DFT results

At the DFT-r2SCAN level, an O atom (bonded to 4 Zn; 2.60 Å from the defect) at an O vacancy holding one H (charge -1; as H on metal; the missing O was bonded to 1 Ga and 3 Zn; nearest metals Zn at 1.5 Å, Ga at 1.7 Å, Zn at 2.0 Å, Zn at 2.3 Å and Ga at 3.5 Å) in a-InGaZnO (In:Ga:Zn = 1:3:6) (remark: such values missed their lab check; a learned potential made the glass; metals trap two of the electrons, and in HSE06 such forms are almost never as stable as charge +1) shows a ¹⁷O C_Q of -2.23 MHz and an EFG tensor asymmetry of 0.67.

At the ωB97M-V//ωB97X-D3(BJ) level, the gas-phase dissociative electron attachment e⁻ + SeMe(OSiMe3) → Se(OSiMe3) + CH3⁻ (remark: not checked against measurements) shows a 0 K thermochemical limit for the reaction of 2.50 eV.

At the HSE06 on r2SCAN geometries level, nickel interstitial in amorphous MgSiO$_{3}$ (charge state q = -1, electron chemical potential at midgap, average over the cells' most stable sites) (remark: not checked against measurements; a learned potential made the glass) shows an insertion energy relative to an isolated Ni atom of -0.14 eV.

At the DFT-r2SCAN level, an O atom (bonded to 4 In; 2.59 Å from the defect) at an O vacancy holding two H (charge +2; as one H on metal and a hydroxyl; the missing O was bonded to 3 In and 1 Zn; nearest metals In at 2.1 Å, In at 2.1 Å, In at 2.6 Å, Zn at 2.9 Å and In at 3.2 Å) in In-Zn-O in the amorphous phase (In:Zn at. ratio 2:1) (remark: such values missed their lab check; a learned potential made the glass) shows a ¹⁷O C_Q of -1.99 MHz and an EFG tensor asymmetry of 0.77.

At the HSE06 (partly with r2SCAN force constants) + T-matrix level, Sn incorporated on the Al sublattice (Sn$_\text{Al}$) in 2H-AlN (charge state +1) (remark: not checked against measurements; the defect's scattering is probably a little low; a charged defect's resonance can depend on the cell's size) shows a lowest resonant phonon-scattering frequency, sharp or broad, from the scattering phase shifts of 4.3 THz.

According to HISS, a C vacancy defect next to vanadium incorporated on the Si sublattice in 4H-SiC (on the hexagonal C and hexagonal Si sites, magnetic moment 1 μB in the +2 charge state and 2 μB in the +1 state, metastable configuration at charge +2) (remark: this method missed its lab check) has a (+2/+1) defect level above the top of the valence band of 0.24 eV and a (+2/+1) defect level below the bottom of the conduction band of 3.44 eV.

At the r2SCAN+rVV10//rev-vdW-DF2 level, SiCl$_{2}$N(CH$_{3}$)$_{2}$* → N(CH$_{3}$)$_{2}$* + SiCl$_{2}$* on Si/Ti-terminated Ti$_{5}$Si$_{3}$(0001) (remark: the same calculation in rev-vdW-DF2 missed its lab check; run without spin, with rev-vdW-DF2's change with spin added; the program warned about an electronic state) shows an activation energy from the adsorbed reactant of 1.60 eV.

According to DFT-r2SCAN, an O atom (bonded to 1 In, 1 Ga and 1 Zn; 3.42 Å from the defect) at an O vacancy holding one H (charge -1; as H on metal; the missing O was bonded to 1 In, 1 Ga and 1 Zn; nearest metals Ga at 1.6 Å, In at 1.9 Å, Zn at 1.9 Å, Ga at 3.2 Å and In at 3.5 Å) in amorphous InGaZnO4 (cooled at 3 K/ps) (remark: not checked against measurements; a learned potential made the glass; metals trap two of the electrons, and in HSE06 such forms are almost never as stable as charge +1; includes a lasting rearrangement of the glass; without the cell's charged background, about 0.2 eV higher per unit of positive charge; with the core hole its sign may differ) has an initial-state chemical shift of the O 1s binding energy from its mean in the defect-free film of 0.15 eV and an initial-state contribution to the O 1s binding energy shift, referenced to the same atom with no defect present of -0.04 eV.